Computed values

Q: What does PBEsol on HSE06 geometries give for the O vacancy neighboring a substitutional Sn impurity at the Hf site in monoclinic hafnium dioxide [P2_1/c, No. 14] (charge -1, spin 1/2, on the O site with 3 Hf at a mean 2.08 Å, about C1 symmetry, nucleus: Hf with 6 O at 2.03 to 2.19 Å, 3.4 Å from the atom with the most spin) (remark: the isotropic part lacks core polarization)?
A: The isotropic hyperfine coupling constant of ¹⁷⁷Hf is 87.6 MHz and the ¹⁷⁷Hf anisotropic hyperfine parameter b (A∥ = a + 2b) is 6.02 MHz.

Task: estimate the DD-PBE0 on HSE06 geometries result for a substitutional Ge impurity at the Hf site in hafnium zirconate [Pc, No. 7] (polar orthorhombic phase, Hf and Zr in alternate (001) planes, charge +1, spin 1/2, about C1 symmetry, nucleus: Hf with 7 O at 2.09 to 2.25 Å, 3.7 Å from the atom with the most spin) (remark: the isotropic part lacks core polarization).
Answer: isotropic hyperfine coupling constant of ¹⁷⁷Hf -8.05 MHz and ¹⁷⁷Hf anisotropic hyperfine parameter b (A∥ = a + 2b) 0.20 MHz

Q: What does PBEsol on HSE06 geometries give for the O vacancy in hafnon (hafnium orthosilicate) (charge -3, spin 1/2, about Cs symmetry, nucleus: Hf with 6 O at 2.20 to 2.74 Å, 1 Si at 2.53 Å and 1 Hf at 3.06 Å, with the most spin) (remark: hardly checked against measurements for such a metal; the state is in doubt; the orbital term is left out, and may be large; the isotropic part lacks core polarization)?
A: The isotropic hyperfine coupling constant of ¹⁷⁷Hf is -23.2 MHz and the ¹⁷⁷Hf anisotropic hyperfine parameter b (A∥ = a + 2b) is 9.96 MHz.